A (100)-oriented surface of intermetallic TaCo2Al5 (No. 139) (film 7.8 angstroms in thickness) was studied in DFT-r2SCAN, where its γ_surf equals 2.34 J/m².
Within SevenNet-l3i5 (machine-learned potential), a (110)-oriented surface of intermetallic MgNbCo2 (No. 123) (film 6.4 angstroms in thickness) is found to have a γ_surf of 1.35 J/m².
A (010)-oriented surface of intermetallic Y4CuIn (No. 11) (film 13.9 angstroms in thickness) was studied in r2SCAN+SOC (remark: doubtful: it includes the strain energy of another functional's geometry), where its γ_surf equals 1.15 J/m².
A (110)-oriented surface of intermetallic SrCa2Ga (No. 123) (film 5.3 angstroms in thickness) was studied in DFT-r2SCAN, where its γ_surf equals 0.49 J/m².
Within PET-OMat-S (machine-learned potential), a (001)-oriented surface of Ti2MoGe2Si4 (No. 21) (film 6.5 angstroms in thickness) is found to have a γ_surf of 1.77 J/m².
Within PET-OMat-S (machine-learned potential), a (001)-oriented surface of scandium manganese germanide (ScMnGe) (No. 139) (film 13.4 angstroms in thickness) is found to have a γ_surf of 0.68 J/m².
A (100)-oriented surface of platinum gallium sulfide (PtGaS) (No. 4) (film 11.0 angstroms in thickness) was studied in OFR2 (remark: doubtful: it includes the strain energy of another functional's geometry), where its γ_surf equals 0.64 J/m².
Within DFT (LDA), a (001)-oriented surface of IrAsTe (No. 14) (film 12.4 angstroms in thickness) (remark: doubtful: it includes the strain energy of another functional's geometry) is found to have a γ_surf of 1.12 J/m².
A (11-20)-oriented surface of intermetallic BaMgCu2 (No. 194) (film 9.0 angstroms in thickness) was studied in r2SCAN+rVV10+SOC (remark: doubtful: it includes the strain energy of another functional's geometry), where its γ_surf equals 0.80 J/m².
A (110)-oriented surface of intermetallic Zr3Ti2Ag (No. 123) (film 8.7 angstroms in thickness) was studied in MACE-MPA-0 (machine-learned potential), where its γ_surf equals 1.40 J/m².
The (001) surface of RuN2 (Pnnm) (5.3 Å film) was studied in PET-OMAD-S (machine-learned potential), where its γ_surf equals 1.78 J/m².
A (001)-oriented surface of Mg2GeO4 (No. 70) (film 8.1 angstroms in thickness) was studied in DFT-r2SCAN, where its γ_surf equals 1.20 J/m².
Within DFT-r2SCAN, a (001)-oriented surface of intermetallic CaIn2Ir4Sn4 (No. 121) (film 9.6 angstroms in thickness) is found to have a γ_surf of 1.53 J/m².
A (110)-oriented surface of intermetallic Ir2ZnAl (No. 225) (film 12.7 angstroms in thickness) was studied in r2SCAN+SOC, where its γ_surf equals 2.30 J/m².
A (100)-oriented surface of intermetallic TaRuCu2 (No. 139) (film 3.6 angstroms in thickness) was studied in r2SCAN+SOC, where its γ_surf equals 2.30 J/m².
Within DFT-HSE06, a (100)-oriented surface of Zn6S5Se (No. 5) (film 11.5 angstroms in thickness) is found to have a γ_surf of 0.47 J/m².